compound, symmetry, system, theory, work function [eV]
LaCo₆Si₄, P6̄m2, "(101̄0)-oriented surface, terminated by a half-occupied layer of La over 2 Co", r2SCAN meta-GGA, 2.51